Computed values

a-InGaZnO₄ (cooling rate 270 K/ps), O atom (bonded to 1 In, 1 Ga and 1 Zn; 3.12 Å from the defect) at interstitial H (charge +1; as a hydroxyl; nearest metals Ga at 2.4 Å, Zn at 2.4 Å, Zn at 2.6 Å, Zn at 2.9 Å and Zn at 3.2 Å) by LAK on r2SCAN geometries (remark: such values missed their lab check; a learned potential made the glass) → ¹⁷O NMR quadrupolar coupling parameter C_Q -4.96 MHz